CH3C(O)C(CH)CH2* on Ru(10-11) was studied in rev-vdW-DF2, where its shortest bond from adsorbate C to surface Ru equals 2.08 Å, its shortest bond from adsorbate O to surface Ru equals 2.12 Å, its longest C-C bond length within the adsorbate equals 1.51 Å and its C-O bond length within the adsorbate equals 1.40 Å.